Ge substituting for Al (next to 1 As and 3 Sb) in Al3Sb2As [P3m1] (1 in 12) was studied in PBE+D3 (remark: doubtful: the moment doesn't fit the electron count, so bands are partly filled on this k-mesh), where its M$_{tot}$ per cell equals 0.552 μ_B and its maximum spin magnetic moment on a single atom equals 0.104 μ_B.

The neutral Cu interstitial in trigonal NbWS$_{3}$Te [P3m1] (cell size N$_{atoms}$ = 24) was studied in PBE+D3(BJ), where its M$_{tot}$ per cell equals 0.006 μ_B and its maximum spin magnetic moment on a single atom equals 0.000 μ_B.

Within PBEsol, neutral antisite Li on the Mn sublattice in rhombohedral Li$_{2}$MgMn$_{3}$O$_{8}$ (lithium magnesium manganese oxide) [R$\bar{3}$m] (cell size N$_{atoms}$ = 28) is found to have a M$_{tot}$ per cell of 12 μ_B and a maximum spin magnetic moment on a single atom of 2.749 μ_B.

A neutral Ge vacancy in GeSi2O6 [C2] (36-atom cell) was studied in PBE, where its M$_{tot}$ per cell equals 3.999 μ_B and its maximum spin magnetic moment on a single atom equals 0.736 μ_B.

O at the N position in layered hexagonal aluminum nitride [P6$_{3}$/mmc] (1 out of 24) was studied in PBEsol (remark: doubtful), where its M$_{tot}$ per cell equals 0.257 μ_B and its maximum spin magnetic moment on a single atom equals 0.008 μ_B.

A neutral Co-on-Nb antisite in L12 NbCo3 [Pm-3m] (32-atom cell) was studied in PBE, where its M$_{tot}$ per cell equals 17.8 μ_B and its maximum spin magnetic moment on a single atom equals 1.940 μ_B.

A neutral Sn vacancy defect (site 2 of 2) in monoclinic MgCdSn$_{2}$O$_{6}$ (magnesium cadmium tin oxide) [Cm] (cell size N$_{atoms}$ = 30) was studied in PBE, where its M$_{tot}$ per cell equals 4 μ_B and its maximum spin magnetic moment on a single atom equals 0.718 μ_B.

Within PBE, H at the O position in orthorhombic Ge$_{2}$N$_{2}$O [Cmc2$_{1}$] (16.7% H doping) is found to have a M$_{tot}$ per cell of 1 μ_B and a maximum spin magnetic moment on a single atom of 0.116 μ_B.

Mn at the Pb position in antiperovskite Ca$_{3}$PbO [Pm$\bar{3}$m] (1 out of 8) was studied in r2SCAN (remark: doubtful: the moment doesn't fit the electron count, so bands are partly filled on this k-mesh), where its M$_{tot}$ per cell equals 5.5 μ_B and its maximum spin magnetic moment on a single atom equals 4.619 μ_B.

A neutral K vacancy defect in cubic K$_{2}$Sn$_{2}$O$_{3}$ (potassium tin oxide) [I2$_{1}$3] (cell size N$_{atoms}$ = 28) was studied in WC (remark: doubtful), where its M$_{tot}$ per cell equals 0.481 μ_B and its maximum spin magnetic moment on a single atom equals 0.045 μ_B.

Ni substituting for Mn in MnTiO3 [R3c] (1 in 8) was studied in r2SCAN, where its M$_{tot}$ per cell equals 3.001 μ_B and its maximum spin magnetic moment on a single atom equals 4.351 μ_B.

Within PBE, N at the O position (next to 1 Mg and 3 Zn) in orthorhombic MgZnO$_{2}$ (magnesium zinc oxide) [Pmn2$_{1}$] (25% N-doped, +1% (001) epitaxial strain ({100} in tetragonal indexing)) (remark: doubtful: the moment doesn't fit the electron count, so bands are partly filled on this k-mesh) is found to have a M$_{tot}$ per cell of 0.656 μ_B and a maximum spin magnetic moment on a single atom of 0.301 μ_B.